Compound  Symmetry  Theory  Cell volume per atom [Å³/atom]
AcRu2Ge2  I4/mmm  r2SCAN meta-GGA  19.8